First-principles data

With r2SCAN+rVV10, we obtain for Ag₂Rb₂SiTe₄ (space group Ibam) (remark: without LO-TO splitting) a highest Γ-point phonon frequency of 364 cm⁻¹.

Calculations on TlLu2CuS4 (space group Cmcm) with r2SCAN+rVV10 (remark: without LO-TO splitting) yield a highest Γ-point phonon frequency of 341 cm⁻¹.

Calculations on Ag₂GeS₃ (space group Cmc2₁) with r²SCAN (remark: without LO-TO splitting) yield a highest Γ-point phonon frequency of 415 cm⁻¹.

Calculations on Sr2CaF6 (space group Immm) with r²SCAN (remark: without LO-TO splitting) yield a highest Γ-point phonon frequency of 352 cm⁻¹.

Calculations on TaAcMgRaO₆ (space group P4₂/mmc) with r²SCAN (remark: without LO-TO splitting) yield a highest Γ-point phonon frequency of 786 cm⁻¹.

Calculations on TlNO₃ (space group Pnma) with r2SCAN+rVV10 (remark: without LO-TO splitting) yield a highest Γ-point phonon frequency of 1395 cm⁻¹.